silicon (100)-(2×1) surface with one NH2 group and one hydrogen atom per dimer and the groups lined up on one side of the row, band of the rock of NH2 bonded to Si (4 modes per cell), cell covering 1.2 square nanometres
functional: DFT (PBEsol)
remark: not checked against measurements; rough, from few k-points
integrated IR absorption intensity per cell, summed over both in-plane polarisations: 400 km/mol

(101)-oriented alpha-cristobalite SiO2 with 4.9 Q3 Si-OH surface sites per nm², band of the Si-O stretch of OH bonded to Si (mixed with the motion of the slab's own bonds; one mode per cell) at the reacting site after the step O-H* + RuCp2 → O-Ru(C5H5)* + CpH, cell covering 1.6 square nanometres
functional: DFT (PBEsol)
remark: not checked against measurements; the product may have lower forms
infrared intensity per cell for polarization perpendicular to the surface: 37 km/mol